Within r²SCAN+rVV10, Mn2NBr (space group R-3m) is found to have a formation energy per atom of -0.65 eV atom⁻¹.
Within DFT-HSE06, rhombohedral K$_{7}$As$_{3}$ (space group #160) is found to have a formation energy per atom of -0.35 eV atom⁻¹.